Within DFT-PBE, Nb5Pt6Sn6 (C222) is found to have a net moment of 0.00 μB per atom.
La2NiVO6 (P2_1/c) was studied in DFT (r2SCAN), where its density equals 6.77 g/cm³, its energy above competing phases equals 23 meV/atom and its cohesive energy equals 6.41 eV/atom.
Within DFT (r2SCAN), Rb8Fe2O7 (P2_1/c) is found to have an energy of formation of -1.50 eV per atom.
K3CoO4 (C2/m) was studied in r²SCAN+U, where its volume equals 17.3 Å³ per atom.